Calculated properties

Within LDA on r2SCAN+rVV10 geometries, a free-standing HfO2 slab (parent phase: antipolar orthorhombic Pbca, orientation: (100), cation layers: 6) (indices w.r.t. 10.0×5.2×5.0 Å cell, O swapped for 2 Cl on both sides, 1× per side per 26 Å²) (remark: not checked against measurements) is found to have a surface energy (mean of both faces, relative to the crystal and free HCl and H2O at 0 K) of 1.1 J/m2, an energy relative to the bulk monoclinic (P21/c) phase and free HCl and H2O at 0 K of 336.8 meV per cation, an energy of the crystal that it was cut from relative to the bulk monoclinic (P21/c) phase of 28.9 meV per cation, an energy change from the bare film (per O replaced by 2 Cl, taking up HCl and giving off H2O, negative if favorable) of -1.711 eV and a magnitude of the difference between its faces' vacuum levels of 0.00 eV.